Computed values

Within HSE06, polar Pca2₁ HfO₂ with cation-site fractions of 3.12% Lu and 3.12% Nb (zero stress, single Hf₃₀LuNbO₆₄ SQS, single domain, axis 1 ∥ long axis, axis 3 ∥ P (fluorite reference)) (remark: not checked against measurements) is found to have a C44 of 98 GPa, a C55 of 89 GPa and a C66 of 133 GPa.

A Ga atom (neighbours O at 1.87, 1.89, 1.89 and 2.01 Å; nearest metal Ga at 2.86 Å; 1.73 Å from the defect) at an O vacancy (charge +1; the missing O was bonded to 3 Ga; nearest metals Ga at 1.7 Å, Ga at 1.9 Å, Ga at 2.4 Å, Ga at 3.3 Å and Ga at 3.6 Å) in amorphous form of Ga₂O₃ was studied in r2SCAN (remark: not checked against measurements; a learned potential made the glass; this method's Ga and In couplings were 30 to 70% too small in two measured radicals; the isotropic part lacks core polarization; this form is never the stable one in HSE06), where its ⁶⁹Ga isotropic HFC constant equals 1000 MHz, its principal value of A(⁶⁹Ga) with the smallest magnitude equals 960 MHz, its ⁶⁹Ga hyperfine principal value (intermediate in magnitude) equals 964 MHz and its principal value of A(⁶⁹Ga) with the largest magnitude equals 1076 MHz.

the aqueous-phase reaction [Zr(OH)₂(H₂O)₆]²⁺ + H₂O₂ → [Zr(O₂)(H₂O)₆]²⁺ + 2 H₂O (ligand, in any protonation state: peroxide) was studied in r2SCAN-D4/SMD//B3LYP-D4 with 12 explicit outer waters (remark: not checked against measurements, and ωB97M-V/SMD's mean absolute error on binding constants is 1.8 log units), where its decimal logarithm of the equilibrium constant K at 25 °C equals 6.7.

the reaction CH3C(O)CC(CH)O* → CH2C(O)CC(CH)O* + H* on Ir(211) was studied in RPBE//rev-vdW-DF2 (remark: not checked against measurements), where its ΔE_rxn (species adsorbed separately) equals -0.40 eV.